Computed values

Formula	Symmetry	Case	Theory	Result
GaIr7	Fm-3m, no. 225	-	r2SCAN+rVV10	density of states within about 0.2 eV of the Fermi level 0.831 states/eV per atom
InAu2Sb	Pm	+0.75% uniaxial strain along [010]	PBEsol	volume 21.4 Å³ per atom